Calculated properties

Compound, Symmetry, Method, Result, observed
ilmenite NiTiO3, R-3, HSE06 hybrid DFT, largest sphere-integrated Ni moment magnitude 1.71 μB, "ordered moment 2.2 μB (trigonal, for Ni, 4.2 K)"
AlRuF6, R-3, r2SCAN meta-GGA, volume per atom 11.4 Å³ per atom, -
La3Cu4Al4, I-43m, r2SCAN meta-GGA, E_f -0.35 eV atom⁻¹, -
Ca2Au3AlGe4, P-4m2, r2SCAN meta-GGA, 4p orbital population per Ge atom (occupied states) 3.2; Ge 4p-band center vs. EF (occupied states) -3.58 eV, -
Ba2ScPd4Sn3, P-4m2, r2SCAN meta-GGA, 5p orbital population per Ba atom (occupied states) 6.0; Ba 5p-band center vs. EF (occupied states) -13.49 eV; 3d orbital population per Sc atom (occupied states) 1.7; Sc 3d-band center vs. EF (occupied states) -1.98 eV; 4d orbital population per Pd atom (occupied states) 9.4; Pd 4d-band center vs. EF (occupied states) -3.19 eV, -
Ni4Au3, I4/mmm, r2SCAN meta-GGA, bandgap calculated with spin–orbit coupling (SOC) 0.00 eV, -
Mg2ZnAl, Cm, r2SCAN meta-GGA, 3d orbital population per Zn atom (occupied states) 10; Zn 3d-band center vs. EF (occupied states) -7.71 eV; 3p orbital population per Al atom (occupied states) 3.2; Al 3p-band center vs. EF (occupied states) -3.28 eV, -
C12H8O2N4, C2/m, r²SCAN+rVV10, elastic stiffness C11 68.9 GPa; elastic stiffness C12 0.1 GPa; elastic stiffness C13 13.5 GPa; elastic stiffness C22 26.7 GPa; elastic stiffness C23 0.3 GPa; elastic stiffness C33 43.9 GPa, -
Tl3ThF7, Cmcm, r2SCAN meta-GGA, principal EFG component Vzz at the Th site 22.9 ×10²¹ V/m²; Th-site field-gradient asymmetry parameter 0.07; abs(CQ) for Th 1726 MHz; highest nuclear quadrupole resonance frequency of thorium 517 MHz, -
Pd6Ga2B, Fm-3m, r2SCAN meta-GGA, elastic stiffness C11 224 GPa; elastic stiffness C12 144 GPa; elastic stiffness C44 29.6 GPa, -
Pd12Pt5Ag, C2/m, r2SCAN meta-GGA, E_f -0.02 eV atom⁻¹, -
Y4NiMn3O12, P-1, r²SCAN+U, shear modulus 81.1 GPa; elastic modulus (E) 212 GPa; Poisson ratio (ν) 0.31; ρ_calc 5.77 g/cm^3; modulus of hydrostatic compression 184 GPa; elastic anisotropy index Aᵁ 0.28, -
Ca2Ni3Al9, C2/c, r2SCAN meta-GGA, ⟨V_Bader⟩(Ca) 12.7 Å3; ⟨V_Bader⟩(Ni) 26.5 Å3; ⟨V_Bader⟩(Al) 12.9 Å3, -
alpha-Na3UO4, -, r²SCAN+U, effective mass of electrons along the crystallographic c axis 4.6 mₑ, -
SrScPt2Zn, I-4m2, r2SCAN meta-GGA, abs(CQ) for Sc 8.17 MHz; highest nuclear quadrupole resonance frequency of scandium 1.75 MHz; principal EFG component Vzz at the Zn site 0.98 ×10²¹ V/m²; Zn-site field-gradient asymmetry parameter 0.00; abs(CQ) for Zn 2.89 MHz; highest nuclear quadrupole resonance frequency of zinc 0.866 MHz, -
KHg2ZnF8, P-1, r2SCAN meta-GGA, Fermi-level DOS including spin-orbit effects 0.27 per eV per atom, -